First-principles data

compound & space group & system & theory & result \\
\hline
hafnium titanate (HfTiO4) & P-421m & -1.6% biaxial strain in the (001) plane & DFT-PBEsol & strain energy 7.320 meV atom⁻¹; average in-plane stress (tensile positive) -6.264 GPa \\
BaRh2Sn & P63/mmc & - & v2-sregTM & average DOS within approximately ±0.2 eV of the Fermi level 0.675 states/eV per atom \\